Q: What does rSCAN give for a neutral Pd vacancy (site 4 of 5) in NbPd12Sn3 (space group P4/mmm) (32-atom cell)?
A: The density of states within about 0.4 eV of the Fermi energy is 0.388 states/eV per atom.

Q: What does r2SCAN+rVV10 give for a neutral missing nitrogen atom (VN) (next to 1 Cr, 1 Ti and 4 Zr) in Zr2Ti2CrN5 (space group I4/mmm) (vs. pure elements, 50 atoms/cell)?
A: The ΔE_f is 3.3 eV.

Task: estimate the hybrid DFT (HSE06) result for a neutral rhodium antisite on the germanium site (RhGe) in Ba2Rh5Ge4 (space group Fmmm) (periodic cell with 33 atoms).
Answer: density of states within about 0.4 eV of the Fermi energy 0.304 states/eV per atom

Q: What does DFT-PBEsol give for tellurium-site antimony (SbTe) (site 3 of 4) in MgCd5Se2Te4 (space group P3m1) (substitution level 1/12) (remark: doubtful: the moment doesn't fit the electron count, so bands are partly filled on this k-mesh)?
A: The calculated largest E_g near the Fermi energy is 0.253 eV and the calculated HOMO-LUMO energy gap ΔE_HL is 0.000 eV.

Task: estimate the r2SCAN+D3(BJ) result for a sheet of VPtSe3Te (space group Pm) (1 layer).
Answer: E_form -0.5 eV per atom

Q: What does DFT (r2SCAN) give for the SrCo2GeP(100) surface (space group I4mm) (5.7 Å thick film)?
A: The γ_surf is 1.5 J/m^2.

Task: estimate the HSE12s result for SrPd3CuB (space group P6/mmm).
Answer: density of states within about 0.4 eV of the Fermi energy 0.248 states/eV per atom

Q: What does DFT-PBEsol give for Pt substituting for Ag in Ru6IrAg (space group P4/mmm) (1 in 4)?
A: The density of states within about 0.4 eV of the Fermi energy is 1.114 states/eV per atom.